Simulation summary

yttrium vanadium silicide (YVSi₂) (Pmc2₁), (010) facet, slab thickness = 10.8 Å by DFT (PBEsol) -> theoretical band gap E_g 0.00 eV
ordered Hf₀.₇₅Zr₀.₂₅N (Pm3̄m), neutral vacancy on the N sublattice (next to 4 Hf and 2 Zr), pure-element reservoirs, 32-atom supercell by r2SCAN meta-GGA -> formation energy 3.47 eV
Cu3Au-type Pt₃Mn (111), slab thickness = 11.2 Å by optB86b-vdW (remark: doubtful) -> DOS near E_F (about ±0.2 eV) 0.928 states/eV per atom
ordered Cd₀.₅Hg₀.₅S₀.₅Te₀.₅ (112̄0) (R3m), slab thickness = 4.4 Å by DFT (PBEsol) -> specific surface energy 0.17 J m-2
CrOCl, two-dimensional crystal by r²SCAN+rVV10 -> mean in-plane stiffness (2D Young's modulus) 146.3 N/m, maximum site-projected spin moment 2.436 Bohr magnetons
intermetallic TiMoNi₄ (110) (C2/m), slab thickness = 7.5 Å by r2SCAN meta-GGA (remark: doubtful: it includes the strain energy of another functional's geometry) -> specific surface energy 2.82 J m-2
magnesium tin antimonide (MgSnSb₂) (R3m), In on the Sn site, substituted fraction x = 1/7 by r2SCAN meta-GGA -> a 4.610 Å, length of lattice vector c 22.67 Å, mean dopant-site bond length (CN = 4) 2.889 Å, volume change per atom -0.117 %
Mg2GeSiO6 (R3), In substituting for Si, 1 in 4 by DFT (PBE) -> total magnetic moment per cell 1 Bohr magnetons, maximum site-projected spin moment 0.078 Bohr magnetons
B2 KI (110), slab thickness = 9.2 Å by PBE0@PBE -> theoretical band gap E_g 4.62 eV; vs lab value: bulk KI (rocksalt, Fm-3m): band gap = 6.3 eV (80 K, direct, Γ15(3/2)-Γ1 interband threshold, optical absorption)
Si (001), slab thickness 8.2 Å, H-passivated by DFT-LDA -> CBM depth below vacuum 3.90 eV
nickel cobalt sulfide (NiCoS₂) (P3̄m1) by MACE-MPA-0 (machine-learned potential) -> E_f -0.27 eV atom⁻¹
ordered LiTa₀.₅Nb₀.₅O₃ (R3), Zr on the Nb site, substituted fraction x = 1/4 by DFT (PBE) -> substitution energy E_sub 0.86 eV
ZnSiN2 (R3m), S substituting for N (next to 1 Si), 1 in 14 by PW91 -> theoretical largest gap near E_F 0.563 eV, theoretical energy separation between the highest filled and lowest empty states 0.000 eV
yttrium scandium nitride (YScN₂) (C2/m) by MACE-MPA-0 (machine-learned potential) -> VRH shear modulus G 141.0 GPa, isotropic Young's modulus in the Voigt–Reuss–Hill (VRH) scheme 336.6 GPa
ordered Sn₀.₁₈₇₅Si₀.₃₁₂₅Ge₀.₅ (Pmm2), Ga on the Si site (site 3 of 4), substituted fraction x = 1/10 by PET-OMat-S (machine-learned potential) -> substitution energy E_sub -0.17 eV
ordered Al₀.₇₅In₀.₂₅P₀.₂₅As₀.₅Sb₀.₂₅ (Amm2), neutral antisite Sb on the P sublattice, pure-element reservoirs, 32-atom supercell by r2SCAN meta-GGA -> formation energy 1.14 eV
LiAg3 (Imm2) by LAK -> theoretical band gap E_g 0.00 eV
intermetallic MoCrAl (I4mm) by DFT (PBEsol) -> a 3.067 Å, length of lattice vector c 8.797 Å, ρ 7.021 g/cm³, mean nearest-neighbor separation 2.545 Å, shortest nearest-neighbor distance 2.491 Å
intermetallic Co₂Pd (110) (I4/mmm), slab thickness = 9.4 Å by DFT (PBE) -> theoretical band gap E_g 0.00 eV
3C-SiC (110) (F4̄3m), slab thickness 20.1 Å, H-passivated by DFT (PBEsol) -> valence band maximum below the vacuum level 5.03 eV
tantalum tungsten molybdenum silicide (TaWMo₂Si₈) (Cmm2), (010) facet, slab thickness = 3.9 Å by DFT (PBE) -> E_vac − E_F 4.42 eV
InGa3Se3S (P3m1), neutral Se-on-S antisite, 32-atom cell, from the pure elements by PET-OMat-S+D3(BJ) (machine-learned potential) -> formation energy 0.21 eV
tetragonal rutile VO₂ (100), slab thickness = 11.3 Å by DFT (PBE) -> specific surface energy 0.59 J m-2
Ni4TiSiO8 (F-43m) by DFT (PBEsol) -> maximum site-projected spin moment 1.514 Bohr magnetons